Computed values

| Formula | Case | Method | Remark | Adsorption energy (negative if bound) [eV] |
|---|---|---|---|---|
| (CH3)2NNH2 adsorbed on Ru(0001) already carrying 9.8 NH adsorbates per square nanometre | 1.02 nm² cell | RPBE//rev-vdW-DF2 | the same calculation in rev-vdW-DF2 missed its lab check on clean surfaces | 0.02 |
| SiH3Cl* on Si-terminated RhSi(011) (MnP prototype, b < a < c) at a preadsorbed Cl coverage of 8.8 nm⁻² | 1.58 nm² cell | optB88-vdW//rev-vdW-DF2 | the same calculation in rev-vdW-DF2 missed its lab check on clean surfaces | -0.37 |